{"compound": "YGaO3", "space_group": "R32, #155", "system": "R32 order with 57% unlike pairs", "method": "RPBE", "remark": "doubtful: it includes the strain energy of another functional's geometry", "energy per atom referenced to the R32-ordered phase with 71% unlike pairs [meV atom⁻¹]": -1.229}